DFT results

formula	system	functional	remark	result
gas-phase reaction Ge(tfac)2 → Ge(tfac) + tfac	tfac: trifluoroacetylacetonato	a collision-limit estimate on PBE0-D3(BJ)	not checked against measurements	log10 of an upper bound on the high-pressure rate constant in s⁻¹ at 200 °C -14.2; log10 of an upper bound on the high-pressure rate constant in s⁻¹ at 300 °C -8.0; log10 of an upper bound on the high-pressure rate constant in s⁻¹ at 400 °C -3.7
gas-phase reaction Ti(SiH3)4 → Ti(SiH3)3 + SiH3	-	a collision-limit estimate on r2SCAN-D4//PBE0-D3(BJ)	not checked against measurements; a species has a lower, rearranged form	log10 of an upper bound on the high-pressure rate constant in s⁻¹ at 200 °C -0.6; log10 of an upper bound on the high-pressure rate constant in s⁻¹ at 300 °C 2.8; log10 of an upper bound on the high-pressure rate constant in s⁻¹ at 400 °C 5.1
the gas-phase reaction W(CO)5(PF3) → W(CO)4(PF3) + CO	-	a collision-limit estimate on CCSD(T)//PBE0-D3(BJ)	not checked against measurements	log10 of an upper bound on the high-pressure rate constant in s⁻¹ at 200 °C -3.1; log10 of an upper bound on the high-pressure rate constant in s⁻¹ at 300 °C 0.5; log10 of an upper bound on the high-pressure rate constant in s⁻¹ at 400 °C 3.0
gas-phase reaction BMe2(NEtMe) → BMe(NEtMe) + Me	-	a collision-limit estimate on CCSD(T)//PBE0-D3(BJ)	not checked against measurements	log10 of an upper bound on the high-pressure rate constant in s⁻¹ at 200 °C -27.7; log10 of an upper bound on the high-pressure rate constant in s⁻¹ at 300 °C -19.6; log10 of an upper bound on the high-pressure rate constant in s⁻¹ at 400 °C -13.8
gas-phase reaction GeCl2(OH2) → GeCl2 + H2O	-	a collision-limit estimate on CCSD(T)//PBE0-D3(BJ)	not checked against measurements	log10 of an upper bound on the high-pressure rate constant in s⁻¹ at 200 °C 11.6; log10 of an upper bound on the high-pressure rate constant in s⁻¹ at 300 °C 12.5; log10 of an upper bound on the high-pressure rate constant in s⁻¹ at 400 °C 13.1
gas-phase reaction AlF3(CO) → AlF3 + CO	-	a collision-limit estimate on ωB97M(2)//PBE0-D3(BJ)	not checked against measurements	log10 of an upper bound on the high-pressure rate constant in s⁻¹ at 200 °C 10.3; log10 of an upper bound on the high-pressure rate constant in s⁻¹ at 300 °C 11.4; log10 of an upper bound on the high-pressure rate constant in s⁻¹ at 400 °C 12.2
gas-phase reaction SbCl2(NHtBu) → SbCl2 + NHtBu	-	a collision-limit estimate on ωB97M-V//PBE0-D3(BJ)	not checked against measurements	log10 of an upper bound on the high-pressure rate constant in s⁻¹ at 200 °C -9.2; log10 of an upper bound on the high-pressure rate constant in s⁻¹ at 300 °C -4.1; log10 of an upper bound on the high-pressure rate constant in s⁻¹ at 400 °C -0.5
gas-phase reaction Zr(OMe)4(PMe3) → Zr(OMe)4 + PMe3	-	a collision-limit estimate on ωB97M(2)//PBE0-D3(BJ)	not checked against measurements; at the collision or kT/h limit	log10 of an upper bound on the high-pressure rate constant in s⁻¹ at 300 °C 13.1
gas-phase reaction GaCl3(NH2Me) → GaCl3 + MeNH2	-	a collision-limit estimate on ωB97M(2)//PBE0-D3(BJ)	not checked against measurements	log10 of an upper bound on the high-pressure rate constant in s⁻¹ at 200 °C 1.6; log10 of an upper bound on the high-pressure rate constant in s⁻¹ at 300 °C 4.4; log10 of an upper bound on the high-pressure rate constant in s⁻¹ at 400 °C 6.4
gas-phase reaction Ru(PF3)5 → Ru(PF3)4 + PF3	-	a collision-limit estimate on PBE0-D3(BJ)	not checked against measurements	log10 of an upper bound on the high-pressure rate constant in s⁻¹ at 200 °C -0.6; log10 of an upper bound on the high-pressure rate constant in s⁻¹ at 300 °C 3.0; log10 of an upper bound on the high-pressure rate constant in s⁻¹ at 400 °C 5.5
gas-phase reaction Al(CF3)Cl2 → AlCl2 + CF3	-	a collision-limit estimate on ωB97M-V//PBE0-D3(BJ)	not checked against measurements	log10 of an upper bound on the high-pressure rate constant in s⁻¹ at 200 °C -17.9; log10 of an upper bound on the high-pressure rate constant in s⁻¹ at 300 °C -11.6; log10 of an upper bound on the high-pressure rate constant in s⁻¹ at 400 °C -7.2
gas-phase reaction MgEt2 → MgEt + Et	-	a collision-limit estimate on PBE0-D3(BJ)	not checked against measurements	log10 of an upper bound on the high-pressure rate constant in s⁻¹ at 200 °C -4.4; log10 of an upper bound on the high-pressure rate constant in s⁻¹ at 300 °C -0.3; log10 of an upper bound on the high-pressure rate constant in s⁻¹ at 400 °C 2.6
gas-phase reaction TeH(iPr) → TeH + iPr	-	a collision-limit estimate on PBE0-D3(BJ)	not checked against measurements; spin-orbit coupling is treated only roughly	log10 of an upper bound on the high-pressure rate constant in s⁻¹ at 200 °C -3.8; log10 of an upper bound on the high-pressure rate constant in s⁻¹ at 300 °C -0.1; log10 of an upper bound on the high-pressure rate constant in s⁻¹ at 400 °C 2.5
the gas-phase reaction SbCl3(SMe2) → SbCl3 + Me2S	-	a collision-limit estimate on ωB97M-V//PBE0-D3(BJ)	not checked against measurements; at the collision or kT/h limit	log10 of an upper bound on the high-pressure rate constant in s⁻¹ at 200 °C 13.0
gas-phase reaction Sb(OH)2 → Sb(OH) + OH	-	a collision-limit estimate on CCSD(T)//PBE0-D3(BJ)	not checked against measurements	log10 of an upper bound on the high-pressure rate constant in s⁻¹ at 200 °C -19.5; log10 of an upper bound on the high-pressure rate constant in s⁻¹ at 300 °C -13.2; log10 of an upper bound on the high-pressure rate constant in s⁻¹ at 400 °C -8.7
gas-phase reaction Sr(OH)2 → Sr(OH) + OH	-	a collision-limit estimate on ωB97M(2)//PBE0-D3(BJ)	not checked against measurements	log10 of an upper bound on the high-pressure rate constant in s⁻¹ at 200 °C -30.3; log10 of an upper bound on the high-pressure rate constant in s⁻¹ at 300 °C -22.1; log10 of an upper bound on the high-pressure rate constant in s⁻¹ at 400 °C -16.3
gas-phase reaction PbF2 → PbF + F	-	a collision-limit estimate on r2SCAN-D4//PBE0-D3(BJ)	not checked against measurements; spin-orbit coupling is treated only roughly	log10 of an upper bound on the high-pressure rate constant in s⁻¹ at 200 °C -31.9; log10 of an upper bound on the high-pressure rate constant in s⁻¹ at 300 °C -23.6; log10 of an upper bound on the high-pressure rate constant in s⁻¹ at 400 °C -17.7
gas-phase reaction In(OEt)3 → In(OEt)2 + OEt	-	a collision-limit estimate on r2SCAN-D4//PBE0-D3(BJ)	not checked against measurements	log10 of an upper bound on the high-pressure rate constant in s⁻¹ at 200 °C -8.2; log10 of an upper bound on the high-pressure rate constant in s⁻¹ at 300 °C -3.3; log10 of an upper bound on the high-pressure rate constant in s⁻¹ at 400 °C 0.2
gas-phase reaction WF(OH)5 → WF(OH)4 + OH	-	a collision-limit estimate on PBE0-D3(BJ)	not checked against measurements	log10 of an upper bound on the high-pressure rate constant in s⁻¹ at 200 °C -18.5; log10 of an upper bound on the high-pressure rate constant in s⁻¹ at 300 °C -12.2; log10 of an upper bound on the high-pressure rate constant in s⁻¹ at 400 °C -7.8
gas-phase reaction Bi(NEtMe)3 → Bi(NEtMe)2 + NEtMe	-	a collision-limit estimate on CCSD(T)//PBE0-D3(BJ)	not checked against measurements	log10 of an upper bound on the high-pressure rate constant in s⁻¹ at 200 °C -1.2; log10 of an upper bound on the high-pressure rate constant in s⁻¹ at 300 °C 2.6; log10 of an upper bound on the high-pressure rate constant in s⁻¹ at 400 °C 5.3
gas-phase reaction [Cu(Me-amd)]2 → 2 Cu(Me-amd)	Me-amd: N,N'-dimethylacetamidinato	a collision-limit estimate on CCSD(T)//PBE0-D3(BJ)	not checked against measurements	log10 of an upper bound on the high-pressure rate constant in s⁻¹ at 200 °C -26.9; log10 of an upper bound on the high-pressure rate constant in s⁻¹ at 300 °C -18.5; log10 of an upper bound on the high-pressure rate constant in s⁻¹ at 400 °C -12.6
gas-phase reaction GaCl2(dmp) → GaCl2 + dmp	dmp: 3-dimethylaminopropyl	a collision-limit estimate on r2SCAN-D4//PBE0-D3(BJ)	not checked against measurements	log10 of an upper bound on the high-pressure rate constant in s⁻¹ at 200 °C -20.7; log10 of an upper bound on the high-pressure rate constant in s⁻¹ at 300 °C -13.4; log10 of an upper bound on the high-pressure rate constant in s⁻¹ at 400 °C -8.3
the gas-phase reaction W(tBu)Cl5 → WCl5 + tBu	-	a collision-limit estimate on PBE0-D3(BJ)	not checked against measurements; spin-orbit coupling is treated only roughly; at the collision or kT/h limit	log10 of an upper bound on the high-pressure rate constant in s⁻¹ at 200 °C 13.0
gas-phase reaction Pd(CO)3 → Pd(CO)2 + CO	-	a collision-limit estimate on ωB97M-V//PBE0-D3(BJ)	not checked against measurements	log10 of an upper bound on the high-pressure rate constant in s⁻¹ at 200 °C 10.6; log10 of an upper bound on the high-pressure rate constant in s⁻¹ at 300 °C 11.8; log10 of an upper bound on the high-pressure rate constant in s⁻¹ at 400 °C 12.6
gas-phase reaction Zr(MeCp)I3 → Zr(MeCp)I2 + I	-	a collision-limit estimate on ωB97M-V//PBE0-D3(BJ)	not checked against measurements	log10 of an upper bound on the high-pressure rate constant in s⁻¹ at 200 °C -15.2; log10 of an upper bound on the high-pressure rate constant in s⁻¹ at 300 °C -9.5; log10 of an upper bound on the high-pressure rate constant in s⁻¹ at 400 °C -5.5
gas-phase reaction Ga(allyl) → Ga + allyl	-	a collision-limit estimate on ωB97M(2)//PBE0-D3(BJ)	not checked against measurements	log10 of an upper bound on the high-pressure rate constant in s⁻¹ at 200 °C -8.9; log10 of an upper bound on the high-pressure rate constant in s⁻¹ at 300 °C -4.5; log10 of an upper bound on the high-pressure rate constant in s⁻¹ at 400 °C -1.5
gas-phase reaction Zn(vinyl)Cl → ZnCl + vinyl	-	a collision-limit estimate on CCSD(T)//PBE0-D3(BJ)	not checked against measurements	log10 of an upper bound on the high-pressure rate constant in s⁻¹ at 200 °C -20.8; log10 of an upper bound on the high-pressure rate constant in s⁻¹ at 300 °C -14.0; log10 of an upper bound on the high-pressure rate constant in s⁻¹ at 400 °C -9.2
gas-phase reaction ZrF3 → ZrF2 + F	-	a collision-limit estimate on PBE0-D3(BJ)	not checked against measurements; a ground state's spin is unsure	log10 of an upper bound on the high-pressure rate constant in s⁻¹ at 200 °C -55.5; log10 of an upper bound on the high-pressure rate constant in s⁻¹ at 300 °C -42.8; log10 of an upper bound on the high-pressure rate constant in s⁻¹ at 400 °C -33.9
the gas-phase reaction SnCl2(NH2)2 → SnCl(NH2)2 + Cl	-	a collision-limit estimate on PBE0-D3(BJ)	not checked against measurements	log10 of an upper bound on the high-pressure rate constant in s⁻¹ at 200 °C -22.6; log10 of an upper bound on the high-pressure rate constant in s⁻¹ at 300 °C -15.6; log10 of an upper bound on the high-pressure rate constant in s⁻¹ at 400 °C -10.8
the gas-phase reaction Ni(CO)3(PH3) → Ni(CO)3 + PH3	-	a collision-limit estimate on CCSD(T)//PBE0-D3(BJ)	not checked against measurements; the program warned about an electronic state	log10 of an upper bound on the high-pressure rate constant in s⁻¹ at 200 °C 5.8; log10 of an upper bound on the high-pressure rate constant in s⁻¹ at 300 °C 7.9; log10 of an upper bound on the high-pressure rate constant in s⁻¹ at 400 °C 9.3
gas-phase reaction SnMe3(NH2) → SnMe3 + NH2	-	a collision-limit estimate on PBE0-D3(BJ)	not checked against measurements	log10 of an upper bound on the high-pressure rate constant in s⁻¹ at 200 °C -16.7; log10 of an upper bound on the high-pressure rate constant in s⁻¹ at 300 °C -10.7; log10 of an upper bound on the high-pressure rate constant in s⁻¹ at 400 °C -6.5
gas-phase reaction SeCl(NHtBu) → SeCl + NHtBu	-	a collision-limit estimate on PBE0-D3(BJ)	not checked against measurements	log10 of an upper bound on the high-pressure rate constant in s⁻¹ at 200 °C -8.7; log10 of an upper bound on the high-pressure rate constant in s⁻¹ at 300 °C -3.9; log10 of an upper bound on the high-pressure rate constant in s⁻¹ at 400 °C -0.5